First-principles data

According to LAK, trigonal ZnCdSr2O2Se2 (P3m1) has a hole mass (harmonic mean over directions) of 0.539 m_e.
At the MACE-MPA-0 (machine-learned potential) level, CaGe3Te4 (Pm) (remark: without LO-TO splitting) shows a highest zone-center phonon frequency of 170 cm-1.
At the DFT (LDA) level, monoclinic Ag2GeS3 (Cc) shows a mean electron effective mass of 0.09 m_e.
According to DFT-PBEsol, orthorhombic PtRhFeV (Pmmm) (pressure: 3 GPa) (remark: doubtful) has a lattice constant a of 3.673 Å, a lattice constant b of 3.725 Å, a lattice constant c of 3.792 Å, a density of 12.96 g/cm³, a mean distance to the nearest neighbour of 2.616 Å and a shortest distance from V to its first shell of neighbours of 2.616 Å.
According to PET-OMat-S (machine-learned potential), Co3RuAl2 (Cm) has a lowest optical phonon at the zone centre (negative if imaginary) of 102.3 cm⁻¹.
At the MACE-MPA-0 (machine-learned potential) level, hexagonal AuAgCa2As2 (P-6m2) (remark: without LO-TO splitting) shows a highest zone-center phonon frequency of 192 cm-1.
According to r2SCAN+SOC, tetragonal Ru8Pd (I4/mmm) has a density of states within about 0.2 eV of the Fermi level of 1.039 states/eV per atom.
At the SevenNet-0+D3(BJ) (machine-learned potential) level, orthorhombic GeH2ClI (Pna2_1) shows a volume of 25.8 Å³/atom.
According to N12, triclinic C7H5NO5 (P-1) has a mean electron effective mass of 4.00 m_e.
According to DFT-PBEsol, trigonal Mo2VSi3C6 (P3m1) has a volume of 11.2 Å³/atom.
According to r2SCAN+D3(BJ), monoclinic ReMo4S9Te (Cm) (ε_biax = -0.8% in the (001) plane) has a net magnetic moment of 0.04 μB/atom.
At the r2SCAN+D3(BJ) level, monoclinic Pd4Te3SeCl8 (Cm) shows a mean distance from the Cl site to its first shell of neighbours of 2.661 Å.
According to DFT-PBEsol, Ga2AlPTe3 (Cm) (on the lattice of Ga2AlPSe3) has a density of states within about 0.2 eV of the Fermi level of 0.083 states/eV per atom.
According to hybrid DFT (HSE06), IrPd (I41/amd) has a bulk modulus of 292 GPa.
At the r2SCAN+SOC level, Nb10Ge7 (P-31m) shows a formation energy of -0.52 eV/atom.
At the DFT-PBEsol level, monoclinic AgAuPt7Pd2 (Cm) (ε_biax = +1% in the (010) plane) shows a density of states within about 0.4 eV of the Fermi level of 1.292 states/eV per atom, an energy relative to the unstrained cell of 1.477 meV/atom and a mean in-plane stress, positive in tension of 1.449 GPa.